When the reaction CH3OH* → CH2OH* + H* on Ir(111) precovered with 1.9 hfac per nm² (1.61 nm² cell, hfac: hexafluoroacetylacetonate) is calculated with r²SCAN+rVV10//rev-vdW-DF2 (remark: the same calculation in rev-vdW-DF2 missed its lab check on clean surfaces' barriers; the clean surface's cell may differ in width), the transition-state destabilization relative to the clean surface, both energies referenced to the gas (positive = less stable) is -0.09 eV. We ran CCSD(T)//ωB97X-D3(BJ) on the gas-phase dissociative ionization e⁻ + HfCl2(NEtMe) → HfCl2 + NEtMe⁺ (rearranged) + 2 e⁻ (remark: not checked against measurements; spin-contaminated) and found that its 0 K thermochemical threshold energy is 9.30 eV. We ran transition-state theory on RPBE//r²SCAN+rVV10 on the reaction AsH3(g) → AsH2* + H* (dissociative adsorption; AsH2 goes to the Ga atom and H to the As atom) at two bonded surface atoms (bare Ga and bare As) on clean (110) surface of GaAs strained in-plane by +3.0% (1.44 nm² surface cell) (remark: r2SCAN+rVV10 missed its lab check on barriers) and found that its log10 of the number of barrier crossings per second per free site from the gas at 1 Torr, 400 °C is -5.3, its log10 of the number of barrier crossings per second per free site from the gas at 1 Torr, 550 °C is -3.9 and its log10 of the number of barrier crossings per second per free site from the gas at 1 Torr, 700 °C is -2.8. We ran B3LYP-D4/C-PCM on the first transition state in the aqueous cleavage of the Si-O bond of Si(OH)3-OH by water (helped by NH3) (3 further explicit waters, etchant at 1 mol/L, associative path; at this point: Si-O forms) and found that its Si–O distance to the leaving group is 1.644 Å, its magnitude of the imaginary frequency ν‡ is 124 cm-1, its incipient Si–O bond length is 2.192 Å and its attack angle relative to the bond to the leaving group is 87 °. We ran HSE06-D3(BJ)//r²SCAN+rVV10 on the etch step *ZnBr + HBr(g) → *ZnBr-Br + H (on 1 S), where Br is shared with Zn (HBr splitting its H-Br bond; once the site has reacted with 1 HBr) on clean zb ZnS(110) slab (1.22 nm² surface cell) (remark: not checked against measurements) and found that its E$_{ads}$ of the reactant prior to reaction (more negative = stronger binding) is -0.93 eV and its ΔE$_{rxn}$ (separated reactants → product) is -0.65 eV. We ran LAK on r²SCAN geometries on an In atom (bonded to 5 O; 3.71 Å from the defect) at interstitial H (charge -1; as H on metal; nearest metals In at 1.8 Å, In at 1.9 Å, Zn at 2.9 Å, Zn at 3.0 Å and Zn at 3.2 Å) in amorphous In-Zn-O with In:Zn = 1:1 (remark: such values missed their lab check, which had only other elements; a learned potential made the glass; usually not the lowest form at this charge) and found that its ¹¹⁵In quadrupolar coupling constant C_Q is 130 MHz. We ran r²SCAN on H at an interstitial site in a-SnO$_{2}$ (156-atom model no. 2, E$_{F}$ = E$_{CBM}$, chemical potential from ½H$_{2}$) (remark: a learned potential made the glass; not checked against measurements; includes a lasting rearrangement of the glass) and found that its formation energy of the charge -1 defect at its most stable site as an OH group with two electrons trapped alongside is -0.59 eV. When a Ga atom (bonded to 4 O; 3.86 Å from the defect) at interstitial H (charge -1; as H on metal; nearest metals Ga at 1.6 Å, Ga at 2.3 Å, Ga at 2.6 Å, Ga at 3.0 Å and Ga at 3.2 Å) in amorphous Ga-Zn-O with Ga:Zn = 5:1 is calculated with LAK on r²SCAN geometries (remark: such values missed their lab check; a learned potential made the glass; usually not the lowest form at this charge), the C_Q (e²qQ/h) of ⁷¹Ga is 15.2 MHz. We ran r²SCAN on r²SCAN+rVV10 geometries on a Cl atom (bonded to N of the surface) of reacted Cl2 (split into Cl (on Hf) and Cl (on N)) on aminated (001) surface of monoclinic HfO$_{2}$ with 3.8 bridging NH$_{2}$ and 3.8 bridging OH groups per nm² (adsorption density 0.95 nm⁻²) (remark: the surface is metastable, as it has a lower form; other products may be lower; less sure, as electrons probably drifted into a level that the hole pulls down) and found that its Cl Bader charge (core-hole state, incl. hole charge) is 0.43 e and its ΔN$_{Bader}$ of the adsorbate (core-hole state minus ground state, overestimates charge transfer) is 0.52. When an H atom (neighbours Zn at 1.64 Å (which has 3 O), Zn at 1.70 Å (3 O); nearest O at 2.56 and 2.58 Å) at interstitial H (charge -1; as H on metal; nearest metals Zn at 1.6 Å, Zn at 1.7 Å, Zn at 2.4 Å, Zn at 2.4 Å and Zn at 3.0 Å) in amorphous Ga-Zn-O with Ga:Zn = 1:5 is calculated with LAK on r²SCAN geometries (remark: such values missed their lab check, which had only other elements; a learned potential made the glass; usually not the lowest form at this charge), the C_Q (e²qQ/h) of ²H is -0.050 MHz and the electric field gradient asymmetry parameter is 0.80. We ran HSE on a substitutional S impurity at the O site in hafnium zirconate (space group Pc, #7) (O site, 2 Hf + 2 Zr neighbours at a mean 2.19 Å, net moment 0 μB at charge +4 and 1 μB at charge +3, metastable form at charge +3) (remark: it has rearranged away from the named sites; one charge is never the lowest (negative U); such values missed their lab check) and found that its E$_{rel}$ (q = +4, from the q = +3 geometry) is 2.83 eV and its E$_{rel}$ (q = +3, from the q = +4 geometry) is 2.03 eV. When the removal of one surface atom as AuF3(g) on initially bare Au(100), after adsorbing 8.9 F per nm² (1.34 nm² cell) is calculated with rev-vdW-DF2//r²SCAN+rVV10 (remark: not checked against measurements; a rebuilt layer, which a real surface needn't reach; an upper bound), the energy of removal at the most favourable site found, using surface ligands where any are needed is 3.14 eV. We ran r²SCAN+rVV10 on a single Co adatom on Ru-substituted Cu(111) (Ru in 1/4 of the top layer) (remark: not checked against measurements; the slab's magnetism may be an artefact; the added element's arrangement is assumed) and found that its surface migration energy by the hopping mechanism, easiest direction is 0.323 eV. When C on P's site next to Si on In's site in zinc-blende InP (space group F-43m) (in its lowest form at each charge) is calculated with r²SCAN, the lowest principal elastic dipole moment at charge 0 (positive sign: defect expands the lattice) is -19.8 eV, the intermediate principal elastic dipole component, charge 0 (sign convention: positive = expansive) is -17.1 eV and the P$_{1}$ in the 0 charge state (elastic dipole principal values ordered P$_{1}$ ≥ P$_{2}$ ≥ P$_{3}$, positive for dilatation of the crystal) is -17.1 eV. We ran harmonic transition-state theory on rev-vdW-DF2 on the reaction Rh(EtCp)(cod)* + O* → Rh(EtCp)* + cyclo[CH(O)CH2CH2CHCHCH2CH2CH]* on Rh(111) precovered with 7.6 O per nm² (1.57 nm² cell, cod: 1,5-cyclooctadiene) (remark: this method missed its lab check on clean surfaces' barriers; includes a transfer of charge that depends on the cell, and is probably overstated; the layer has a lower arrangement that the search missed; the barrier may be too high, as the path starts above the reactants' lowest state; the layer rearranges into a higher form than its reference, and a lower one may exist; the search may have missed a lower arrangement of the layer; only an estimate, as no saddle converged; may be too fast, as any rise to the separated fragments isn't counted) and found that its log10 of the forward rate constant in site⁻¹ s⁻¹ at 200 °C and unit coverages is -12.8, its log10 of the forward rate constant in site⁻¹ s⁻¹ at 300 °C and unit coverages is -8.3 and its log10 of the forward rate constant in site⁻¹ s⁻¹ at 400 °C and unit coverages is -5.2. When the recoil ejection of SiHCl2 from the surface of (110)-oriented Si slab with one Si-H bond per top atom, to which 2.4 HCl per nm² is then added (1.25 nm² cell, 0 K, one simulation of a 6.352 eV kick along the outward normal to the whole SiHCl$_{2}$ unit, which is anchored by 1 Si-Si bond and whose Si sits 1.19 Å below the top atom) is calculated with r²SCAN molecular dynamics, the ΔE$_{pot}$(t = 16.19 fs) is 0.60 eV, the ΔE$_{pot}$(t = 31.59 fs) is 1.03 eV, the ΔE$_{pot}$(t = 49.19 fs) is 1.17 eV, the ΔE$_{pot}$(t = 68.99 fs) is 1.54 eV, the ΔE$_{pot}$(t = 93.19 fs) is 2.46 eV and the ΔE$_{pot}$(t = 117.39 fs) is 3.09 eV. We ran ωB97X-D3(BJ) on the WOCl$_{4}$ + Si$_{2}$Cl$_{6}$ → WO(SiCl$_{3}$)Cl$_{3}$ + SiCl$_{4}$ silylation transition state in the gas phase (singlet PES) and found that its d(Si–Cl) of the forming bond is 2.12 Å and its Mayer bond order of the forming Si-Cl bond is 0.93. When the V_Ni–I complex in Al3 Ni2 (space group P$\bar{3}$m1, #164) (4 Ni and 5 Al neighbouring I, after migration of one Al from its own sublattice to that of Ni, energy to create the vacancy included, I supplied by I2 gas, Ni removed to a pure Ni reservoir) is calculated with r²SCAN+rVV10 on rescaled r²SCAN geometries (remark: not checked against measurements), the heat of solution without zero-point correction is 4.98 eV and the heat of solution with the ZPE correction calculated in r2SCAN is 5.00 eV. We ran r²SCAN-D4/SMD//B3LYP-D4 with 12 explicit outer waters on [Fe(NO$_{3}$)(H$_{2}$O)$_{5}$]⁺(aq) + NO$_{3}$⁻(aq) ⇌ [Fe(NO$_{3}$)$_{2}$(H$_{2}$O)$_{3}$](aq) + 2 H$_{2}$O (ligand, in any protonation state: nitrate) (remark: the same calculation in ωB97M-V/SMD missed its lab check; the method's mean absolute error on like measurements is 2.9 log units) and found that its decadic logarithm of the complexation constant at 25 °C is 4.8. When an O atom (bonded to 2 In, 1 Ga and 1 Zn at 1.85 to 2.15 Å) in amorphous In-Ga-Zn-O (In:Ga:Zn = 1:4:1) (defect-free, melt-quenched sample 3) is calculated with HSE06 on r²SCAN geometries (remark: such values missed their lab check; a learned potential made the glass), the C_Q(¹⁷O) is -1.80 MHz. When O at a vacancy of Cu near Cu on Al's site in Al3 Cu2 (space group P$\bar{3}$m1, #164) (replacing one 1a Al atom) is calculated with LAK + defect scattering theory (remark: not checked against measurements), the orientationally averaged specific residual resistivity (dilute limit) is 32.5 μΩ cm per at.%. We ran PBEsol on HSE06 geometries on a substitutional Zn impurity at the Al site neighboring a substitutional C impurity at the O site in alpha-aluminum(III) oxide (charge -1, spin 1, about C1 symmetry, nucleus: O with 3 Al at 1.81 to 1.97 Å and 1 Zn at 2.16 Å, 2.64 Å from the atom with the most spin) and found that its isotropic ¹⁷O hyperfine constant A$_{iso}$ is -19.0 MHz, its ¹⁷O anisotropic HFCC A$_{aniso}$ (A∥ = A$_{iso}$ + 2A_aniso) is -6.54 MHz, its ¹⁷O quadrupole coupling constant is 1.95 MHz and its ∫(ρ↑ − ρ↓) dV over the atom's Voronoi cell is 0.086 electrons. We ran TASK on r²SCAN geometries on heavily doped InP (F-43m) with 3.12% substitution of In by Hf ([Hf] = 6.1×10²⁰ cm⁻³) (without spin-orbit coupling, r2SCAN+rVV10 cell size and shape kept as before doping, periodically spaced neutral dopants) (remark: the same calculation in HSE06 missed its lab check) and found that its theoretical E$_{g}$(doped) − E$_{g}$(undoped), taken between host-like band edges is 0.142 eV. We ran rev-vdW-DF2 on the reaction Co(cyclo[CCHCHCHCH])* → Co* + cyclo[CCHCHCHCH]* on Co/Si-terminated CoSi2(110) (remark: this method missed its lab check; the saddle has no imaginary mode on a rigid slab) and found that its activation barrier relative to the adsorbed reactant is 0.58 eV.